Calculated properties

Compound, Space group, Method, Net moment [μB/atom]
BeFeF5, Pnma, r2SCAN+U, 0.00
tetragonal ThCr4Al8, I4/mmm, r²SCAN, 0.00
orthorhombic vanadium dioxide (VO2), Imm2, r2SCAN+U, 0.00
rhombohedral ordered Zr0.75Ti0.25Fe2, R3m, r²SCAN, 1.17
rhombohedral YbPu(BO3)2, R-3, r²SCAN, 0.40
cubic Cs2KCeCl6, Fm-3m, r2SCAN+U, 0.10
K3Co2Cl2F5, Imm2, r2SCAN+U, 0.00
cubic MnNpF6, Fm-3m, r2SCAN+U, 0.00
monoclinic Na2Mn2(C2O4)3·2H2O, P21/c, r2SCAN+U+rVV10, 0.00
trigonal Cs3NaCr2Br9, P-3m1, r2SCAN+U+rVV10, 0.47
KRhH2Cl8, P-1, r2SCAN+rVV10, 0.00
trigonal Ni2Ir, P-3m1, r²SCAN, 0.72
monoclinic ScOsO4, P21/c, r²SCAN, 0.00
hexagonal Sr6PtSb2, P-62m, r2SCAN+rVV10, 0.09
triclinic BaCeAg2Br8, P-1, r2SCAN+rVV10, 0.00
tetragonal CsBaNp2O7, P4/mmm, r²SCAN, 0.09